First-principles data

| Crystal | Case | Theory | Remark | Energy of the transition state less that on the clean surface, both relative to the gas [eV] |
|---|---|---|---|---|
| Ir(acac)(CO)₂(a) → Ir(CH₃C(O)CC(CH₃)O)(CO)₂(a) + H(a) over Ir(111) with 11.2 nm⁻² of preadsorbed Al | 1.61 nm² cell, acac: acetylacetonate | RPBE//rev-vdW-DF2 | the barrier may be far too high, as the path may not begin at the reactant's lowest pose; the surface itself rearranges; the search may have missed a lower arrangement of the layer; the barrier may be too low, as DFT didn't follow the whole path; it binds differently on the clean surface | -0.73 |
| the reaction SiHCl3* → SiCl3* + H* on Co/Si-terminated CoSi(100) precovered with 0.6 iPr-dad per nm² | 1.56 nm² cell, iPr-dad: 1,4-diisopropyl-1,4-diazabutadiene | optB88-vdW//rev-vdW-DF2 | the same calculation in rev-vdW-DF2 missed its lab check on clean surfaces' barriers; the clean surface's value is doubtful; the clean surface's cell may differ in width | -0.50 |
| the reaction CH3CH2OH* → CH3CHOH* + H* on Mo(110) precovered with 1.1 PhMe per nm² | 1.75 nm² cell | optB88-vdW//rev-vdW-DF2 | the same calculation in rev-vdW-DF2 missed its lab check on clean surfaces' barriers; the clean surface's cell may differ in width | 0.09 |
| N₂H₄* → NH₂NH* + H*, Ru(10-15), 2.4 Me-amd nm⁻² precoverage | 1.69 nm² cell, Me-amd: N,N'-dimethylacetamidinate | r²SCAN+rVV10//rev-vdW-DF2 | the same calculation in rev-vdW-DF2 missed its lab check on clean surfaces' barriers; the barrier may be too high, as the path starts above the reactants' lowest state; the clean surface's cell may differ in width | 0.75 |
| NH₃* → NH₂* + H*, Rh(111), 2.5 Me-amd nm⁻² precoverage | 1.57 nm² cell, Me-amd: N,N'-dimethylacetamidinate | rev-vdW-DF2 | this method missed its lab check on clean surfaces' barriers; the clean surface's cell may differ in width | 0.18 |
| the reaction SiH2Cl2* → SiHCl2* + H* on Ni/Si-terminated NiSi(111) precovered with 1.9 Me-amd per nm² | 1.54 nm² cell, Me-amd: N,N'-dimethylacetamidinate | rev-vdW-DF2 | this method missed its lab check on clean surfaces' barriers; the barrier may be too high, as the path starts above the reactants' lowest state; the layer rearranges into a higher form than its reference, and a lower one may exist; the search may have missed a lower arrangement of the layer; the saddle is mainly another motion than the bond's breaking; the clean surface's cell may differ in width | 0.09 |
| reaction NbI₅* + H* → NbI₄* + HI* on Si-terminated NbSi₂(10-12) precovered with 9.8 H per nm² | periodic surface cell of 1.53 square nanometres | r²SCAN+rVV10//rev-vdW-DF2 | the same calculation in rev-vdW-DF2 missed its lab check on clean surfaces' barriers; the barrier may be too high, as the path starts above the reactants' lowest state; the surface itself rearranges; the layer rearranges into a higher form than its reference, and a lower one may exist | 2.03 |
| SiH₃N(CH₃)₂(ads) → SiH₂N(CH₃)₂(ads) + H(ads) on WSi₂(112) (tetragonal, Si termination, W precoverage 18.5 nm⁻²) | periodic surface cell of 1.24 square nanometres | RPBE//rev-vdW-DF2 | the saddle has no imaginary mode on a rigid slab; the layer is metastable; it binds differently on the clean surface | -2.71 |